Computed values

We ran HISS on the (100) surface of NbNiAs (space group Pnma) (9.4 Å film) and found that its work function is 5.19 eV.
When thallium at the indium position in In2CuMnS4 (space group I-42m) (1 in 8) is calculated with HSE06 (remark: doubtful: the cells may differ in a second way, such as a distortion that only some of them made, so their differences needn't come from the stated change), the density of states within about 0.4 eV of the Fermi level is 0.122 states/eV per atom, the spin polarisation near the Fermi level is 2.18 % and the net spin moment of the cell is 19.2 μB.
We ran SevenNet-0 (machine-learned potential) on neutral interstitial oxygen in YCu3O4 (space group Pm-3n) (32-atom cell, from the pure elements) and found that its defect formation energy is 1.49 eV.
We ran r²SCAN on NbVMn2 (space group P4/mmm) and found that its energy of formation is -0.03 eV per atom.
When ordered Al0.5In1.5Ge2O7 (space group R-3m) is calculated with MACE-MPA-0 (machine-learned potential), the volume is 10.6 Å³ per atom.
We ran vdW-DF3-opt2 on CaMgSn2O6 (space group R3) and found that its energy of mixing from CaSnO3 and MgSnO3 in the R-3 structure is 11.70 meV/atom.
When VRuO3 (space group P-1) is calculated with SevenNet-0 (machine-learned potential), the lowest optical phonon at the zone centre (negative if imaginary) is 124.5 cm⁻¹.
When BaPb4Te2S3 (space group Imm2) is calculated with PBEsol, the hole mass (harmonic mean over directions) is 0.152 m_e.
We ran LDA on β-molybdenum digermanide (space group I4/mmm) and found that its density of states within about 0.4 eV of the Fermi level is 0.263 states/eV per atom.
We ran MACE-MPA-0 (machine-learned potential) on the (100) surface of HfTi2N (space group Cmmm) (6.8 Å film) and found that its surface energy is 1.64 J/m².
When chlorine at the sulfur position in Na2HSI (space group P21/m) (1 in 8) is calculated with PBEsol (remark: doubtful: two programs disagree under PBEsol), the largest spin moment on one atom is 0.543 μB.
We ran HSE06+D3 on a sheet of HgNO3I (space group Pnma) (2 layers) and found that its ionization potential is 7.70 eV.
We ran PET-MAD-S 1.6 (machine-learned potential) on zirconium at the calcium position in CaAu2Al (space group R-3m) (1 in 8) and found that its substitution energy is 1.05 eV.
When a neutral vacant carbon site (next to 4 Hf and 2 Zr) in Hf2Zr2C3 (space group P-1) (28-atom cell) is calculated with r²SCAN, the density of states within about 0.4 eV of the Fermi level is 0.341 states/eV per atom.
We ran PBEsol+DMFT on tin at the manganese position in Ca3MnNiO6 (space group R-3c) (1 in 4) (remark: not the ground state) and found that its largest lasting moment of a d shell in the paramagnet is 2.927 μB and its largest instantaneous moment of a d shell is 3.126 μB.
We ran r²SCAN on SrCd6Zn4 (space group P-6m2) and found that its bulk modulus is 58 GPa.